Q: What does r²SCAN with HSE06 band edges give for v_S in NOS₂Y₃ in C2/m, No. 12 (Wyckoff 4i, x = 0.22, y = 0, z = 0.15, growth conditions giving the defect its lowest formation energy) (remark: further charges may be stable)?
A: The formation energy with Fermi level in mid gap is 0.94 eV.

Q: What does r2SCAN meta-GGA give for AuBa₈In₂ in C2/m, No. 12?
A: The net moment is 0.0 μB/atom.

Q: What does r²SCAN+SOC give for AuCoNb in Cmcm, No. 63?
A: The orbital moments (spins along [0 0.07 1], Nb) is -0.001 μB, the orbital moments (spins along [0 0.07 1], Co) is 0.056 μB, the orbital moments (spins along [0 −0.89 1], Nb) is -0.002 μB and the orbital moments (spins along [0 −0.89 1], Co) is 0.055 μB.

Q: What does r²SCAN with HSE06 band edges give for v_N in Hf₂N₂O in P1, No. 1 (under growth conditions most conducive to the defect, on the 1a site at (0.74, 0.49, 0.95))?
A: The formation energy with Fermi level at valence band top (charge +1) is 0.04 eV.

Task: estimate the r²SCAN with HSE06 band edges result for interstitial Ca in CaMgSi in Pnma (in the growth that favours it most) (remark: further charges may be stable).
Answer: formation energy with Fermi level at valence band top (charge +2) 2.81 eV, formation energy with Fermi level at valence band top (charge +1) 3.05 eV and formation energy with Fermi level at valence band top (charge 0) 3.33 eV

Task: estimate the r²SCAN+SOC result for FeRhS₄ in P2₁/c, No. 14.
Answer: magnetic anisotropy constant 0.067 MJ/m³ and magnetic anisotropy energy 0.018 meV per magnetic atom

Q: What does B3LYP give for tenorite (CuO)?
A: The computed band gap is 2.5 eV.

Q: What does r2SCAN meta-GGA give for the 197Au Mössbauer spectrum of NbCuAuZn in P4mm?
A: The quadrupole splitting (Au) is -0.75 mm/s, the field gradient Vzz (Au) is -7.07 ×10²¹ V/m² and the field gradient's asymmetry (Au) is 0.00.

Q: What does r²SCAN+SOC give for LaFe2Si in R3m?
A: The magnetic anisotropy constant is 0.50 MJ/m³, the magnetic anisotropy energy is 0.12 meV per magnetic atom, the magnetic anisotropy field is 2.2 T, the magnetic hardness parameter is 1.39 and the bound on the energy product is 64 kJ/m³.

Task: estimate the MS2 result for IrSn₂ in Fm-3m, No. 225.
Answer: energy of formation -0.3 eV/atom

Q: What does r²SCAN with HSE06 band edges give for K on Ba's site in Ba3Sc4O9 in R-3m (site 6c at 0 0 0.42, in the growth that favours it most)?
A: The formation energy with Fermi level at valence band top (charge 0) is 1.28 eV.

Task: estimate the r2SCAN meta-GGA result for FeIr₃ in Pm-3m, No. 221.
Answer: field gradient Vzz (Ir) -5.60 ×10²¹ V/m², field gradient's asymmetry (Ir) 0.00, quadrupole coupling size (Ir) 111 MHz and highest NQR line (Ir) 55.3 MHz